| Crystal | Symmetry | System | Theory | Remark | Result |
|---|---|---|---|---|---|
| amorphous mixed oxide of indium, gallium and zinc in the atomic proportions 3:1:1 | - | Zn atom (neighbours O at 1.91, 1.93 and 1.94 Å; nearest metal Zn at 3.14 Å; 2.66 Å from the defect) at an O vacancy (charge +2; the missing O was bonded to 3 In and 1 Zn; nearest metals In at 2.2 Å, In at 2.4 Å, Zn at 2.7 Å, In at 2.7 Å and Zn at 2.9 Å) | LAK on r²SCAN geometries | such values missed their lab check; a learned potential made the glass | C_Q (e²qQ/h) of ⁶⁷Zn 49.7 MHz; EFG asymmetry parameter η 0.21 |
| amorphous In-Zn oxide (In:Zn = 1:1) | - | O atom (bonded to 3 In and 2 Zn at 2.06 to 2.29 Å), defect-free, quenched sample 6 | r²SCAN with semicore states | such values missed their lab check; a learned potential made the glass | C_Q (e²qQ/h) of ¹⁷O 1.23 MHz |
| RuO4 adsorbed on hydroxylated β-Ga2O3(010), with 5.8 terminal OH and 5.8 bridging OH per nm² | - | coverage 0.73 per nm², intact | r²SCAN+rVV10 | - | adsorbate net charge from Bader analysis -0.09 e; adsorbate-induced shift of the vacuum level 0.21 eV |
| amorphous ternary oxide containing indium and gallium in a mole ratio of 2 to 1 | - | In atom (bonded to 5 O and 1 H; to 5 O without the defect; 2.29 Å from the defect) at interstitial H (charge -1; as H on metal; nearest metals In at 1.9 Å, In at 2.3 Å, Ga at 3.0 Å, Ga at 3.1 Å and In at 3.2 Å) | HSE06 on r²SCAN geometries | such values missed their lab check, which had only other elements; a learned potential made the glass; usually not the lowest form at this charge | ¹¹⁵In nuclear quadrupole coupling constant (C_Q) -357 MHz |
| F⁻-induced Zr–O bond scission in the ZrO2 model cluster Zr(OH)3-OZr(OH)3 in water | - | no further explicit waters, etchant at 1 mol/L, an alternative to the lowest path found, a path on which the metal first binds the new group | PBE0-D3(BJ)/SMD//B3LYP-D4 | this method missed its lab check; the metal has fewer neighbors than in many solids, so may react far more easily than its film; the metal may hold too few waters; with so few waters the barrier may be far off; ωB97M-V's barriers on metals are below measured ones; forms with a further bridge, which can be much lower, were left out | ΔG‡ at 25 °C (maximum rise in G from the reactants or any prior minimum) 86.9 kJ mol⁻¹ |
| amorphous In-Zn oxide (In:Zn = 5:1) | - | O atom (bonded to 4 In; 3.00 Å from the defect) at interstitial H (charge -1; as a hydroxyl; nearest metals Zn at 2.5 Å, Zn at 2.7 Å, In at 2.8 Å, In at 2.8 Å and In at 2.9 Å) | r²SCAN | not checked against measurements; a learned potential made the glass; it may ionize in a larger cell; metals trap two of the electrons, and in HSE06 such forms are almost never as stable as charge +1; without the cell's charged background, about 0.2 eV higher per unit of positive charge; with the core hole its sign may differ | O 1s XPS binding energy shift (initial-state approximation) referenced to the mean of all O sites in the defect-free film 0.20 eV; O 1s binding energy shift without final-state effects, relative to the same atom in the absence of the defect -0.02 eV |
| MgZnO2 (Pmc21) with 12.5% of the Mg sites occupied by Ga (2.6×10²¹ cm⁻³) | - | long-range-ordered alloy, regularly spaced neutral dopants, constrained to the pristine r2SCAN cell, no SO coupling | TASK on r²SCAN geometries | the same calculation in HSE06 missed its lab check | increase in the optical gap ΔEg,opt (undoped host, rigid bands, equal electron density) 1.508 eV; optical effective mass m*_opt from rigidly filling the undoped host's conduction band with as many electrons 0.599 m0; unscreened plasma energy of the undoped host in the rigid-band approximation at the same electron concentration 2.47 eV |
| free-standing graphene with a 16-atom hole (four rings, fused as in pyrene) whose 10 rim atoms each carry one F | - | 122-atom sheet supercell | RPBE-D3(0) on r²SCAN+rVV10 geometries | the spin state depends on the k-mesh | total magnetization 0.02 μB |
| one additional Br atom incorporated in an amorphous TiSi matrix | - | in one cell, at the highest saddle of the easiest endless path, with nearby atoms Ti 2.40, Ti 2.42, Ti 2.47, Ti 2.68, Ti 3.00 Å away, without zero-point energy | RPBE on rescaled r²SCAN geometries | not checked against measurements; a saddle's energy may be too low, if the glass itself settled; for H in metallic glasses such barriers are mostly above the measured ones; a learned potential made the glass | per-atom activation energy of the permeation coefficient with Br2 gas as the reference state 3.99 eV |
| CdTe | F-43m | under (110)[1-10] shear, all other stress components relaxed | r²SCAN | - | stored elastic energy under 1.4% shear deformation 0.2 meV atom⁻¹; stored elastic energy under 3.5% shear deformation 1.1 meV atom⁻¹; stored elastic energy under 7% shear deformation 4.5 meV atom⁻¹; stored elastic energy under 10.5% shear deformation 10.1 meV atom⁻¹; stored elastic energy under 14% shear deformation 17.7 meV atom⁻¹; stored elastic energy under 17.5% shear deformation 27.2 meV atom⁻¹ |
| gas-phase protolysis MoCp2Cl2 + HI → MoCp2ClI + HCl | - | - | PBE0-D3(BJ)//ωB97X-D3(BJ) | the same calculation in ωB97M-V missed its lab check on transition metals' reaction enthalpies | enthalpy of reaction at 298 K -26.6 kJ mol⁻¹ |
| HfZrO4 | Pc | Sr on Hf's site next to Ti on Hf's site, an ordered alloy, in its lowest form at each charge | DD-r²SCAN | the pair may not be bound; the supercell may bias an open shell's anisotropy; not checked against measurements | lowest eigenvalue of the elastic dipole tensor in charge state -4, with the Fermi level at the VBM (positive for lattice expansion) 16.5 eV; P2 (principal elastic dipole components ordered P1 ≤ P2 ≤ P3, positive = expansive), q = -4, EF = E_VBM 30.5 eV; largest principal value of the elastic dipole tensor in charge state -4 with the Fermi level at the VBM (positive for lattice expansion) 42.4 eV |
| amorphous indium germanium oxide (In:Ge = 5:1 in atomic ratio) with interstitial hydrogen | - | realization no. 4 of the 155-atom cell | DD-PBE0 | a learned potential made the glass; the activation energy is too high, to judge by measurements on In-Ga-Zn oxides | long-range migration barrier from the lowest-energy site, charge state +1 1.18 eV |
| amorphous ternary oxide containing gallium and zinc in a mole ratio of 1 to 1 | - | Zn atom (with a share of the trapped electrons; neighbours O at 1.88, 2.09 and 2.23 Å; nearest metal Ga at 2.34 Å; 1.87 Å from the defect) at an O vacancy (charge 0; the missing O was bonded to 2 Ga and 1 Zn; nearest metals Ga at 1.4 Å, Zn at 1.9 Å, Ga at 2.0 Å, Ga at 3.3 Å and Ga at 3.4 Å) | LAK on r²SCAN geometries | such values missed their lab check; a learned potential made the glass | C_Q (e²qQ/h) of ⁶⁷Zn -34.1 MHz; EFG asymmetry parameter η 0.64 |
| a Ge vacancy near the interface of SiO2 on Ge(001) | - | 2.0 Å into the Ge from interface 1, at a site bonded to 4 Ge | HSE | one site in one model; a metastable level; not converged with the cell's size; this method missed its lab check | optical (vertical) transition level ε_opt(0→-1) above the valence band edge of Ge 0.42 eV; reorganization energy in the final charge state, q = 0 → -1 0.28 eV; ΔQ (0/-1) 12.8 amu^½ Å |
| missing As atom near the Al2O3/In0.5Ga0.5As(001) interface, As-terminated on the In0.5Ga0.5As side | - | depth 6.8 Å into In0.5Ga0.5As from interface 1 (top As-terminated In0.5Ga0.5As(001)/Al2O3 interface), bonded to 2 Ga and 2 In | HSE | one site in one model; this method missed its lab check | isotropic HFCC (69Ga) of the atom with the largest spin population, charge state -2 812.2 MHz |
| oxygen vacancy with 2 adjacent Hf replaced by 2 Al near the interface between amorphous HfO2 and amorphous SiO2 | - | a-HfO2 side of interface 1, d = 1.2 Å | HISS | one site in one model; one charge is only metastable; the glass itself may hold the carrier; a nearby site is lower; a lower state of another sort isn't counted; includes a wider rearrangement of the stack; the same calculation in HSE06 missed its lab check | Et − Ev (0/-1), a-HfO2 6.82 eV |
| Sc-substituted Pbca HfO2 (antipolar orthorhombic), Sc/(all cations) = 12.5%, compensating O vacancy site fraction = 3.12% | - | in-plane lattice fixed to the polar phase's (001) plane at +2% biaxial strain, most stable orientation of this phase, one Hf28Sc4O62 special quasirandom structure | r²SCAN+rVV10 | not checked against measurements | relative energy with respect to the ferroelectric Pca2_1 film -23.8 meV per formula unit |
| decomposition step of surface-bound cyclic CH2CH2CH2CH2CH2CH2CH2CH to cyclic CH2CH2CH2CH2CH2CH2CHCH plus adsorbed H on Rh(100) | - | - | r²SCAN+rVV10//rev-vdW-DF2 | the same calculation in rev-vdW-DF2 missed its lab check | activation energy (Ea) relative to the adsorbed reactant state 0.20 eV |
| amorphous Ga-Zn oxide (Ga:Zn = 2:1) | - | Zn atom (bonded to 4 O at 1.95 to 2.04 Å), defect-free, quenched sample 7 | LAK on r²SCAN geometries | such values missed their lab check; a learned potential made the glass | C_Q (e²qQ/h) of ⁶⁷Zn -16.1 MHz |
| Br-doped In2O3 (Ia-3, 9.5×10²⁰ cm⁻³, 2.08% of O sites substituted) | - | neutral dopants in a periodic supercell, undoped r2SCAN lattice parameters, without SOC | LAK on r²SCAN geometries | not checked against measurements | electron Fermi energy referenced to the conduction band edge 1.161 eV |
| clean monoclinic HfO2(-111) slab | - | surface Hf atom (bonded to 6 O, and to S of the adsorbate; 1.1 Å below the adsorbate-free surface's top heavy atom) beside intact adsorbed MeSH, adsorbed at an areal density of 0.76/nm² | r²SCAN ΔSCF on r²SCAN+rVV10 geometries | its lab check passed, but had no case like this; at best metastable, as a reacted form is lower; less sure for a transition metal in a compound | hafnium 4f7/2 core-electron binding energy shift (ΔCEBE) from the same level in the substrate 0.15 eV; initial-state contribution to the Hf 4f7/2 core-level shift relative to the substrate peak 0.15 eV; relaxation contribution to the Hf 4f7/2 chemical shift with respect to the substrate peak 0.00 eV |
| amorphous mixed oxide of indium, gallium and zinc in the atomic proportions 1:1:2 | - | O atom (bonded to 1 In, 1 Ga and 2 Zn; 2.94 Å from the defect) at an O vacancy (charge +2; the missing O was bonded to 4 Zn; nearest metals Zn at 1.9 Å, Zn at 2.2 Å, Zn at 2.4 Å, Zn at 2.7 Å and Zn at 2.9 Å) | HSE06 on r²SCAN geometries | such values missed their lab check; a learned potential made the glass | C_Q (e²qQ/h) of ¹⁷O -3.13 MHz |
| V_O+H near the SiO2/4H-SiC polar-face interfaces | - | 2.6 Å into the amorphous SiO2 from interface 1, the Si face (0001) of 4H-SiC against SiO2 | HSE | one site in one model; the passivant doesn't stay bonded at the defect | net spin moment, q = 0 1 μB; minimum bond length at the H atom (H–Si bond), charge state 0 1.486 Å; IAO charge of the H atom, charge state 0 -0.13 e; Hirshfeld spin moment of the C atom carrying the most spin, charge state 0 0.65 μB |
| clean Si(100)-p(2×2) (buckled dimers) + 10.2 Cl/nm² | - | one impact of a neutral 25 eV Xe atom, at normal incidence onto a 0 K slab, aimed 0.1 Å from the highest Si, flight line 1.85 Å from Cl (1.0 Å above the top) and 0.10 Å from Si (at the top), depth below the top host atom, heights above it negative | r²SCAN molecular dynamics | one trajectory, not a mean | ΔPE at 69.9 fs 10.90 eV; ΔPE at 111.8 fs 12.06 eV; ΔPE at 195.8 fs 16.64 eV; ΔPE at 279.8 fs 14.27 eV; ΔPE at 405.8 fs 10.68 eV; ΔPE at 489.8 fs 11.28 eV |
| attack of two HF molecules in water that cleaves the Si–N bond of Si(CH3)2(NH2)-NHSiH3 (a molecular model of SiCN) | - | associative route in 1 M pre-associated etchant with 3 extra explicit solvent waters | ωB97M-V/C-PCM//B3LYP-D4 | this method missed its lab check; the change with temperature is unreliable; ωB97M-V's Si-N barriers are far below those from measured etch rates | log10 of the Eyring rate constant per bond (s⁻¹) at 80 °C and 1 M preassociated etchant 7.1 |
| amorphous indium gallium oxide (In:Ga = 1:1 in atomic ratio) with interstitial hydrogen | - | realization no. 1 of the 180-atom cell | HSE06 (relaxed in HSE06) | a learned potential made the glass; the activation energy is too high, to judge by measurements | long-range migration barrier from the lowest-energy site, charge state +1 1.31 eV |
| IrO2/o-Hf0.5Zr0.5O2/IrO2 stack in short circuit ((001)-oriented Pca2_1 film, O-terminated (100) electrodes) | - | 8 cation planes thick, ordered alloy, rutile IrO2 strained to fit the film, abrupt single-domain model, polarization counted from cubic fluorite, with 1/2 O removed and 1/2 F added for each outermost cation at its top interface, polarized away from the top interface | r²SCAN+rVV10 | the same calculation in HSE06 missed its lab check | EC − EF at the interface that the polarisation points away from 2.85 eV; electron Schottky barrier height with polarization pointing toward the interface 1.60 eV; hole barrier height for polarization directed away from the interface 1.74 eV; hole Schottky barrier height with polarization pointing toward the interface 2.99 eV |
| amorphous ternary oxide containing indium and zinc in a mole ratio of 2 to 1 | - | In atom (bonded to 5 O; 3.57 Å from the defect) at an O vacancy (charge 0; the missing O was bonded to 3 In and 1 Zn; nearest metals In at 1.2 Å, In at 2.2 Å, In at 2.4 Å, Zn at 2.6 Å and In at 3.6 Å) | HSE06 on r²SCAN geometries | such values missed their lab check, which had only other elements; a learned potential made the glass; it may ionize in a larger cell | ¹¹⁵In nuclear quadrupole coupling constant (C_Q) -140 MHz |
| 2H-WSe2 | - | defect pair of a tantalum atom occupying a tungsten lattice site and a chlorine atom occupying a selenium lattice site (Ta_W–Cl_Se), 2H polytype, at the measured lattice, charge 0, atom: Se with 2 W at 2.53 Å and 1 Ta at 2.56 Å, 2.6 Å from the defect | PBEsol ΔSCF on r²SCAN geometries | such values missed their lab check, which had only other elements | Se 3d XPS chemical shift relative to the defect-free host -0.21 eV |
| clean Ag(111) surface after uptake of 6.9 F atoms/nm² | - | 0.86 nm² surface cell | r²SCAN+rVV10 | from a provisional projection | baseline mean ICOHP per surviving Ag–Ag back bond, prior to modification, surface Ag that goes on to bond 1 added F -0.62 eV; mean ICOHP of the intact Ag–Ag back bonds after modification, for surface Ag bonded to 1 added F -0.60 eV |
| amorphous ternary oxide containing gallium and zinc in a mole ratio of 5 to 1 | - | 14 O atoms (those within 4 Å of the defect) at an O vacancy holding one H (charge -1; as H on metal; the missing O was bonded to 3 Ga; nearest metals Ga at 1.6 Å, Ga at 1.7 Å, Ga at 2.1 Å, Ga at 3.2 Å and Ga at 3.6 Å) | r²SCAN | not checked against measurements; a learned potential made the glass; metals trap two of the electrons; without the cell's charged background, about 0.2 eV higher per unit of positive charge | average initial-state O 1s core-level binding energy shift relative to the same atoms in the defect-free structure 0.02 eV |